Computed values

r²SCAN predicts that an O atom (bonded to 1 In, 1 Ga and 1 Zn; 2.90 Å from the defect) at an O vacancy holding two H (charge +2; as one H on metal and a hydroxyl; the missing O was bonded to 3 In and 1 Ga; nearest metals Ga at 1.9 Å, In at 2.3 Å, In at 2.4 Å, In at 2.6 Å and In at 3.5 Å) in amorphous InGaZnO4 of low density (5.53 g/cm³) (remark: not checked against measurements; a learned potential made the glass; includes a lasting rearrangement of the glass; without the cell's charged background, about 0.2 eV higher per unit of positive charge; with the core hole its sign may differ) has an O 1s BE shift (initial state only) vs. mean O BE of the defect-free film of -0.24 eV and an initial-state oxygen 1s core-electron binding energy minus that of the same atom without the defect of 0.19 eV.